compound; system; theory; remark; result
amorphous SiO2 with 4.1 OH per nm²; "C atom (in C11H24N3Zr; bonded to 3 H and N; C-N 1.44 Å; one of 2 alike) of reacted ZrCp(NMe2)3 (turned into C11H24N3Zr (with H from the slab, on O)), coverage 0.69 per nm²"; HSE06 ΔSCF on r2SCAN+rVV10 geometries; "not checked against measurements; one small patch, and a learned potential made the glass; the surface is metastable, as it has a lower form; other products may be lower"; ΔBE(C 1s) relative to C bound to 3 H and N in CpZr(NMe2)3 vapor -0.40 eV
hydroxylated bixbyite In2O3(111), with 3.4 bridging OH per nm²; "C atom (in C2H6InO; bonded to 3 H and O) of the adsorbed product of the step O-InMe2* + H2O2 → O-InMe(OMe)* + H2O (earlier: InMe3 binds at O-H and loses Me as CH4), coverage 0.56 per nm²"; PBEsol ΔSCF on r2SCAN+rVV10 geometries; "not checked against measurements; the product may have lower forms"; C 1s core-level shift (CLS) referenced to C with 3 H and one In as bonded neighbors in the free TMIn molecule 0.96 eV
hydroxylated (-111) surface of monoclinic HfO2 with 2.3 terminal and 2.3 bridging OH groups per nm²; C atom (bonded to 3 H and N) of intact adsorbed HNEtMe, coverage 0.76 per nm²; HSE06 ΔSCF on r2SCAN+rVV10 geometries; not checked against measurements; core-level C 1s binding-energy shift (relative to C bonded to 3 H and N in gaseous HNEtMe) -0.71 eV
clean Ru(0001); "C atom (bonded to H, 2 C and Ni; one of 4 alike) of intact adsorbed NiCp2, coverage 0.99 per nm²"; RPBE ΔSCF on r2SCAN+rVV10 geometries; "not checked against measurements; partly dissociated, with a bond stretched by over 18%"; EB(C 1s) + Φ(adsorbate-free surface) − EB(C 1s of C bonded to 4 H in gas-phase CH4) -1.75 eV
clean β-Ga2O3(010) surface; "C atom (in C4H10Al; bonded to 3 H and C; 2.2 Å above the adsorbate-free surface's top heavy atom) of reacted AlEt3 (split into C4H10Al (on Ga and O) and C2H5 (on Ga)), coverage 0.73 per nm²"; HSE06 ΔSCF on r2SCAN+rVV10 geometries; "not checked against measurements; the surface is metastable, as it has a lower form; other products may be lower"; C 1s core-level shift with respect to C bound to 3 H and one C in gas-phase triethylaluminum 0.41 eV
hydroxylated α-Al2O3(0001) (15.3 bridging OH/nm²); "C atom (in C8H8O2Ru; bonded to H, 2 C and Ru; C-C 1.41 to 1.45 Å, C-Ru 2.19 Å; one of 2 alike) of the adsorbed product of the step Ru(chd)(CO)3 → Ru(chd)(CO)2* + CO (chd = 1,3-cyclohexadiene), coverage 0.73 per nm²"; PBEsol ΔSCF on r2SCAN+rVV10 geometries; "not checked against measurements; the product may have lower forms"; core-level C 1s binding-energy shift (relative to C bonded to H, 2 C and Ru in gaseous Ru(chd)(CO)3, C-C 1.43 to 1.51 Å, C-Ru 2.22 Å) -0.93 eV
clean Pt(111); "C atom (in C2H6N; bonded to 3 H and N; one of 2 alike) of the adsorbed product of the step SiMe3* → SiMe2* + Me* (earlier: SiMe3(NMe2) dissociates at its bond to NMe2), coverage 0.94 per nm²"; r2SCAN ΔSCF on r2SCAN+rVV10 geometries; "not checked against measurements; the program warned about the relaxation's electronic state; the product may have lower forms"; "core-level C 1s binding-energy shift (relative to C bonded to 3 H and N in gaseous SiMe3(NMe2), after adding the adsorbate-free surface's work function) -0.54 eV; initial-state contribution to ΔEB(C 1s), referred to the vacuum level by adding the adsorbate-free slab's work function, relative to the C site with one N and 3 H neighbors in (CH3)3SiN(CH3)2(g) 2.03 eV; relaxation contribution to the C 1s XPS chemical shift (referenced to C with 3 H and one N as bonded neighbors in TMSDMA vapor, work function of the surface before adsorption added) -2.57 eV"
clean Cu(111); "C atom (bonded to 2 H, N and C; one of 2 alike) of intact adsorbed trimethyl(pyrrolidino)silane, coverage 0.67 per nm²"; r2SCAN ΔSCF on r2SCAN+rVV10 geometries; not checked against measurements; "core-level C 1s binding-energy shift (relative to C bonded to 2 H, N and C in gaseous SiMe3(NC4H8), after adding the adsorbate-free surface's work function) -0.75 eV; initial-state part of the C 1s shift (relative to C bonded to 2 H, N and C in gaseous SiMe3(NC4H8), after adding the adsorbate-free surface's work function) 1.38 eV; final-state (screening) part of the C 1s shift (relative to C bonded to 2 H, N and C in gaseous SiMe3(NC4H8), after adding the adsorbate-free surface's work function) -2.13 eV"
bare NiSi(010), in the setting Pnma, whose b is the shortest axis; "C atom (bonded to 3 H and C; one of 4 alike) of intact adsorbed Si(OEt)4, coverage 0.44 per nm²"; RPBE ΔSCF on r2SCAN+rVV10 geometries; "not checked against measurements; the thin slab distorts; the surface is metastable, as it has a lower form"; core-level C 1s binding-energy shift (relative to C bonded to 3 H and C in gaseous Si(OEt)4, after adding the adsorbate-free surface's work function) -0.28 eV
hydroxylated monoclinic ZrO2(001) surface (7.5 bridging OH/nm²); "C atom (in C9H17N2Zr; bonded to 3 H and N; C-N 1.45 Å; one of 2 alike) of the adsorbed product of the step O-H* + ZrCp(NMe2)3 → O-Zr(C5H5)(NMe2)2* + HNMe2, coverage 0.93 per nm²"; HSE06 ΔSCF on r2SCAN+rVV10 geometries; "not checked against measurements; the product may have lower forms"; ΔBE(C 1s) relative to C bound to 3 H and N in CpZr(NMe2)3 vapor -1.00 eV
clean Mo(110); "C atom (bonded to H and 2 C, and to Mo of the surface; C-C 1.44 to 1.47 Å, C-surface Mo 2.17 Å; one of 3 alike) of intact adsorbed NiCp2, coverage 0.89 per nm²"; RPBE ΔSCF on r2SCAN+rVV10 geometries; "not checked against measurements; partly dissociated, with a bond stretched by over 18%; at best metastable, as a reacted form is lower"; EB(C 1s) + Φ(adsorbate-free surface) − EB(C 1s of C bonded to 4 H in gas-phase CH4) -2.45 eV
bare, unpassivated (100) TiN; C atom (bonded to 3 H and F) of intact adsorbed CH3F, coverage 0.86 per nm²; PBEsol ΔSCF on r2SCAN+rVV10 geometries; "not checked against measurements; the hole is probably overscreened in this small cell"; ΔBE(C 1s) vs. C bonded to 3 H and F in CH3F(g) (adsorbate-free surface work function added) -2.76 eV